DFT results

Formula, Symmetry, Theory, Result
Rb₂Pb₂Te₂S, C2/m, r2SCAN+rVV10, field gradient Vzz (Te) 14.0 ×10²¹ V/m²; field gradient's asymmetry (Te) 0.30; field gradient Vzz (S) 8.55 ×10²¹ V/m²; field gradient's asymmetry (S) 0.41; quadrupole coupling size (S) 14.3 MHz; highest NQR line (S) 7.37 MHz
InGa₂Ge, R3̄m, r²SCAN, energy of formation 0.12 eV per atom
Pd₂GaTe, P2₁/c, r²SCAN, states at Fermi level with spin-orbit coupling 0.33 per eV per atom
PuHCl₆, C2/c, r2SCAN+rVV10, "electrons per atom (filled shells, Pu 6d) 2.4; electrons per atom (filled shells, Pu 5f) 4.9; band centre from the valence band top (filled shells, Pu 5f) -1.27 eV; electrons per atom (filled shells, H 1s) 0.5; band centre from the valence band top (filled shells, H 1s) -5.46 eV; electrons per atom (filled shells, Cl 3p) 5.2"
RaLaAlO₄, P2₁2₁2₁, r²SCAN, "electrons per atom (filled shells, O 2p) 5.1; band centre from the valence band top (filled shells, O 2p) -1.42 eV"
K5(AsO4)F2, Amm2, r²SCAN, nearest neighbours (As–O) 1.70 Å; nearest neighbours (K–F) 2.59 Å; nearest neighbours (K–O) 2.59 Å
Na₂EuO₃, C2/c, r²SCAN, nearest neighbours (Eu–O) 2.21 Å; nearest neighbours (Na–O) 2.37 Å
MgSn₂, Fddd, r²SCAN, reflectance (450 nm) 83 %; reflectance (550 nm) 81 %; reflectance (633 nm) 80 %; reflectance (650 nm) 79 %
LuUF₆, Fm3̄m, r2SCAN+U, distance to the next valence band of its spin 0.00 eV
LiCoGe, P4/nmm, r²SCAN, unscreened plasma energy of free electrons 3.22 eV; least unscreened plasma energy over polarisations 2.06 eV; lowest plasmon 16.60 eV; plasmonic quality −ε1/ε2 at 633 nm 0.14; sunlight absorbed by an opaque piece 49 %; daylight through a 10 nm film 28 %
Na₃Co(CO₃)(PO₄), P2₁, r2SCAN+U, "electrons per atom (filled shells, Co 3d) 7.2; band centre from the valence band top (filled shells, Co 3d) -2.32 eV; electrons per atom (filled shells, C 2p) 1.4; band centre from the valence band top (filled shells, C 2p) -6.44 eV; electrons per atom (filled shells, P 3p) 1.1; band centre from the valence band top (filled shells, P 3p) -5.50 eV"
PbVOBr₄, C2, r2SCAN+U+rVV10 shifted to the HSE06 gap, refractive index at long wavelengths 2.29; electronic permittivity 5.22; refractive index at 589 nm 2.40; birefringence at long wavelengths 0.103; birefringence at 589 nm 0.128; onset of direct absorption at 1 per μm 2.93 eV
Ni₂TeSe, R3m, r²SCAN, states at Fermi level with spin-orbit coupling 0.63 per eV per atom
La₂Au₆Si₃, P6̄2m, r²SCAN, colour CIELAB (L*) 74; colour CIELAB (a*) 1; colour CIELAB (b*) 4; colour CIELAB (C*) 4
Sr₃Sc₂Si₃O₁₂, Ia3̄d, r²SCAN, electron density of states mass 0.83 m_e; effective density of conduction states at 300 K 1.9e+19 per cm³; distance to the next conduction band 0.71 eV; hole mass 4.6 m_e; hole density of states mass 7.0 m_e; effective density of valence states at 300 K 4.6e+20 per cm³
NaWBr6, C2/c, r2SCAN+U+rVV10 shifted to the HSE06 gap, calculated onset above band gap 0.32 eV; onset of direct absorption at 10 per μm 1.72 eV; direct absorption at 589 nm 24 per μm; efficiency of an ideal solar cell 0.5 μm thick by direct absorption 24.9 %